Calculated properties

the gas-phase reaction BMe2(NEt2) → BMe2 + NEt2 by ωB97M(2)//PBE0-D3(BJ) (remark: not checked against measurements) => bond dissociation enthalpy at 298 K 521.7 kJ mol⁻¹
gas-phase reaction In(NH2) → In + NH2 by a collision-limit estimate on r2SCAN-D4//PBE0-D3(BJ) (remark: not checked against measurements; spin-orbit coupling is treated only roughly) => maximum possible log10 k∞ at 200 °C, k∞ in s⁻¹ -16.2, maximum possible log10 k∞ at 300 °C, k∞ in s⁻¹ -10.7, maximum possible log10 k∞ at 400 °C, k∞ in s⁻¹ -6.8
CH3* → CH2* + H* on CH3-precovered Rh(111) (7.9 CH3/nm²), slab cell with a surface area of 1.01 nm² by rev-vdW-DF2 (remark: the layer rearranges into a higher form than its reference, and a lower one may exist; the search may have missed a lower arrangement of the layer) => TS C···H distance (bond cleavage) 1.68 angstrom, magnitude of the imaginary frequency at the transition state in the rigid-slab approximation 634 cm⁻¹, Bader charge on the adsorbate in the transition state (net) -0.16 e, ZPE difference between transition state and initial state -0.13 eV
anatase-type TiO2 with Ti-site co-doping by 2 Sc and 1 Mo per 8 formula units, lowest-energy ordering found, mechanically free, monoclinic Cm, ideal anatase axes chosen so that a ≤ b by PBEsol on r2SCAN+rVV10 geometries (remark: this method missed its lab check) => high-frequency dielectric constant along a 6.28, bb component of the electronic dielectric tensor 6.13, optical-frequency dielectric constant for E ∥ c 5.78
AlN, C replacing Al, charge +1, C3v symmetry, local vibrational mode: the only one, mostly of atoms other than the defect's C, in a phonon gap by r²SCAN (remark: its lab check passed, but had no case like this) => harmonic frequency 601 cm⁻¹, harmonic frequency with ¹³C substituted for ¹²C at the defect C atom 599 cm⁻¹, mode wavenumber in the harmonic approximation (one N 1.57 Å from the defect's C labelled as ¹⁵N rather than ¹⁴N) 597 cm⁻¹
alpha-quartz O2Si (P3_221), Li at an interstitial site, net spin moment: 1 μB for charge 0, 0 μB for charge -1 by DD-r2SCAN (remark: one charge is never the lowest (negative U)) => (0/-) CTL above the VBM 8.00 eV, (0/-) CTL below the CBM 2.58 eV
gaseous Ta(OMe)3, name: trimethoxotantalum by binary-encounter-Bethe (BEB) theory on Hartree-Fock orbitals with an ωB97M-V threshold (remark: not checked against measurements; Hartree-Fock's electronic state may differ from DFT's) => electron-impact ionization rate constant (Maxwellian EEDF, T_e = 2 eV) 2.4e-15 m³/s, electron-impact ionization rate constant (Maxwellian EEDF, T_e = 3 eV) 9.4e-15 m³/s, electron-impact ionization rate constant (Maxwellian EEDF, T_e = 5 eV) 3.6e-14 m³/s, electron-impact ionization rate constant (Maxwellian EEDF, T_e = 10 eV) 1.4e-13 m³/s
O(2×1)/Mo(110) with threefold-hollow adsorption at θ_O = 0.5, reacted hexafluoroacetylacetone (enol) (split into C5HF6O2 (on Mo) and H (on O)), areal coverage of 0.89 per square nanometer by r2SCAN on r2SCAN+rVV10 geometries (remark: other products may be lower) => adsorbate-modified work function 5.05 eV
gas-phase reaction Zn(dmp)2 → Zn(dmp) + dmp, dmp: 3-dimethylaminopropyl by PBE0-D3(BJ) => d_reactant(Zn-C), leaving ligand 1.984 angstrom, d_reactant(Zn-N), leaving ligand 2.370 angstrom, summed Wiberg-Mayer bond order to the departing ligand 0.56, q_Bader(leaving ligand) in the reactant -0.44 e, unrelaxed electronic dissociation energy 370 kJ mol⁻¹
otherwise H-covered 2×1 Si(001) under an in-plane strain of −1.5%, reaction Cl* + H* → HCl(g) (recombinative desorption; both atoms leave one Si atom) with both atoms from the first of two neighbouring top atoms that aren't dimerised (SiH-Cl and SiH-H), in-plane supercell area 2.29 nm² by ωB97M-V//r2SCAN+rVV10 (remark: r2SCAN+rVV10 missed its lab check on barriers) => energy barrier 2.93 eV, reverse activation barrier measured from the adsorbed final state 0.62 eV
gaseous InCl2(NHtBu) by PBE0-D3(BJ) => μ 3.68 D, HOMO energy level -7.26 eV, theoretical HOMO-LUMO energy gap 5.30 eV, E_ZPVE 367.1 kJ mol⁻¹, standard molar entropy at 298 K 460 J/(mol K), harmonic IR peak position of the most intense band 1248 cm⁻¹
IrF on the (111) surface of iridium precovered with 2.9 iodine atoms per nm², slab cell with a surface area of 1.03 nm² by RPBE//rev-vdW-DF2 (remark: the same calculation in rev-vdW-DF2 missed its lab check on clean surfaces) => formation energy (reference species: Ir(s), HF(g), H2(g)) 0.83 eV, change in adsorption energy relative to the clean surface (positive = weaker binding) 0.13 eV
wurtzite InN (P63mc), C on N's site by DD-RSH-CAM (remark: this charge state isn't settled) => r_min(C–In), charge state q = +1 2.21 angstrom, displacement of C from the lattice site in charge state +1 0.05 angstrom, r_min(C–In), charge state q = 0 2.19 angstrom, displacement of C from the lattice site in charge state 0 0.04 angstrom
a single Ni adatom on monolayer 1T-HfS2 by GGA-PBEsol (remark: the same calculation in r2SCAN+rVV10 missed its lab check on barriers) => E_a for hopping along the fast-diffusion direction 1.122 eV
M-phase (P21/c) ZrO2 (010) film with 6 layers of metal ions and vacuum on both sides, 1 × (2 N replacing 3 O) per surface in a 27 Å² cell by one-shot HSE06 on r2SCAN+rVV10 orbitals and geometries (remark: this method missed its lab check; the k-mesh can miss a band edge) => depth of the bulk valence band maximum below the average of the two surface vacuum levels 8.81 eV
layered hexagonal (held flat) GaN with Sc on 25% of the cation sites, with the dopants confined to every second basal plane, stress-free, Ga36Sc12N48 cell by r2SCAN+rVV10 (remark: not checked against measurements) => energy relative to the wurtzite phase 283.9 meV per formula unit
clean Ge(001)-2×1, reaction Si3H8(g) → Si2H5* + SiH3* (dissociative adsorption; the two halves go to facing atoms of two dimer rows) at whichever two nearby dimer atoms give the lowest path (bare Ge and bare Ge), 2.56 nm² cell by rev-vdW-DF2//r2SCAN+rVV10 (remark: r2SCAN+rVV10 missed its lab check on barriers) => activation energy with respect to the adsorbed reactant 0.63 eV, relative energy of the transition state (zero = separated reactants) 0.02 eV, barrier for the reverse reaction 1.34 eV, overall reaction barrier, maximum energy rise from any state to a subsequent state 0.63 eV
disordered RuO2 layer on Ru(0001), with 3.8 OH per nm² (a model of ruthenium's native oxide), reaction [C2H3O2]* + HfCl4 → Cl* + [C2H3O2]HfCl3* at a full inhibitor layer of acetic acid (bound by AcOH + OH* → C2H3O2* + H2O; 3.8 per nm²), supercell area 1.57 nm², p_gas = 10 Pa by transition-state theory on optB88-vdW//r2SCAN+rVV10 (remark: not checked against measurements; from a constrained structure, not a true saddle; its electronic state is in doubt; one patch of a glass that a learned potential made; with estimated vibrations) => log10 of the rate constant from the adsorbed state in s⁻¹ at 250 °C -6.5
zero-bias junction of w-Al0.67Sc0.33N(0001) with C-terminated TiC(111) on both sides, monodomain film with 8 cation planes, chemically ordered with the minority cation in zigzag chains, lattice mismatch taken up by straining the rocksalt TiC by PBEsol on r2SCAN+rVV10 geometries (remark: the same calculation in r2SCAN+rVV10 missed its lab check; the electrode is strained by up to 7.1%; an electrode reconstructed; an interface reacted; a band edge is near the Fermi level in r2SCAN+rVV10, so carriers may spill into the film; includes any change in the interface's bonding) => ΔΦ_B for electrons (P away from electrode − P toward electrode) 1.36 eV
O vacancy in a stack of amorphous Al2O3 sandwiched between W(110) electrodes, with an excess of 6.2 O per nm², distance to the outermost electrode plane 9.5 Å, interface 2, in am-Al2O3, coordination 3 Al, sheet density 8.8×10¹³ cm⁻² by r²SCAN (remark: one site in one model; not checked against measurements) => defect formation energy for electrons exchanged with the electrode Fermi level, with respect to O2 molecules 6.09 eV, O scavenging energy, site to electrode interstitial (negative if favorable) 6.46 eV, reaction energy for moving this site's oxygen atom to the nearer interface (negative = exothermic) 1.99 eV
zinc blende GaN with Mg on 33.3% of the cation sites and Nb on 16.7% of the cation sites, stress-free, one quasi-random Ga24Mg16Nb8N48 cell by r2SCAN+rVV10 => ECN(N) 3.8, average bond distance of N to its bonded neighbors 1.983 angstrom
clean (0001) surface of ruthenium in comparison with amorphous Ta2O5 bearing 4.7 OH per square nanometer, initial uptake of bis(ethylcyclopentadienyl)ruthenium after the inhibitor bis(dimethylamino)dimethylsilane (100 Pa; a layer with a one-molecule gap in each cell wherever it stays), precursor pressure at the surface 10 Pa by transition-state theory on rev-vdW-DF2//r2SCAN+rVV10 (no better than guessing on published processes) (remark: this method missed its lab check on sticking probabilities; first steps on ideal surfaces, not a film's selectivity; one patch of a glass that a learned potential made; the slab has a lower form; this approach missed its lab check on selectivity; uptake on Ru(0001) may be too high) => orders of magnitude by which uptake on Ru(0001) is faster than on Ta2O5 at 150 °C 25.1
gas-phase electron-impact dissociative ionization e + MoBr5 → MoBr4⁺ + Br + 2e by r2SCAN-D4//ωB97X-D3(BJ) (remark: not checked against measurements) => thermochemical threshold at 0 K 9.65 eV
amorphous In2O3, O atom (bonded to 4 In; 2.66 Å from the defect) at an O vacancy (charge 0; the missing O was bonded to 4 In; nearest metals In at 1.6 Å, In at 2.1 Å, In at 2.1 Å and In at 2.7 Å) by r²SCAN (remark: such values missed their lab check; a learned potential made the glass; it may ionize in a larger cell) => C_Q(¹⁷O) 1.64 MHz, quadrupolar asymmetry 0.33